Calculated properties

* Ti$_{2}$VO$_{5}$ (C2/c), point defect $\mathrm{Sn_{Ti}}$, on 1 of 8 sublattice sites: r2SCAN meta-GGA substitution energy E$_{sub}$ 4.99 eV
* Nb$_{2}$MoCo (Fm$\bar{3}$m), point defect $\mathrm{Cr_{Nb}}$, on 1 of 16 sublattice sites: r2SCAN meta-GGA substitution energy E$_{sub}$ 0.87 eV
* LiP (P2$_{1}$/c), point defect $\mathrm{Ca_{Li}}$ (9-fold site), on 1 of 32 sublattice sites: r2SCAN meta-GGA substitution energy E$_{sub}$ 0.30 eV
* Pt$_{3}$NiSe$_{8}$ (R$\bar{3}$m), point defect $\mathrm{Co_{Pt}}$, on 1 of 12 sublattice sites: HSE06 hybrid DFT (remark: doubtful: it includes the strain energy of another functional's geometry) substitution energy E$_{sub}$ 0.56 eV
* BaIrGa$_{6}$ (P4/mmm), point defect $\mathrm{K_{Ba}}$, on 1 of 4 sublattice sites: r2SCAN meta-GGA substitution energy E$_{sub}$ 1.71 eV
* La3Ni2O6 (I4/mmm), N substituting for O (4-fold site), 1 in 18: DFT (PBEsol) (remark: doubtful) substitution energy E$_{sub}$ 5.51 eV
* V2NAs (P63/mmc), Sn substituting for V, 1 in 16: DFT (PBEsol) substitution energy E$_{sub}$ 5.48 eV
* Ca$_{2}$CoC$_{2}$N$_{2}$ (C2/c), point defect $\mathrm{Mn_{Co}}$, on 1 of 4 sublattice sites: DFT-LDA (remark: doubtful: it includes the strain energy of another functional's geometry) substitution energy E$_{sub}$ -0.58 eV
* Ga$_{3}$P$_{2}$As (P3m1), point defect $\mathrm{Si_{Ga}}$ (site 4 of 6), on 1 of 18 sublattice sites: HSE06 hybrid DFT (remark: doubtful: it includes the strain energy of another functional's geometry) substitution energy E$_{sub}$ 1.86 eV
* MgSiO$_{3}$ perovskite, point defect $\mathrm{Pt_{Mg}}$, on 1 of 8 sublattice sites: WC (remark: doubtful: it includes the strain energy of another functional's geometry) substitution energy E$_{sub}$ 9.06 eV
* GaSe (P-6m2), Rh substituting for Ga (site 1 of 2), 1 in 16: MACE-MPA-0+D3(BJ) (machine-learned potential) substitution energy E$_{sub}$ 1.83 eV
* ordered TaSnS$_{3.5}$Se$_{0.5}$ (P3m1), point defect $\mathrm{As_{S}}$ (site 1 of 7), on 1 of 28 sublattice sites: r²SCAN+D3(BJ) substitution energy E$_{sub}$ 2.04 eV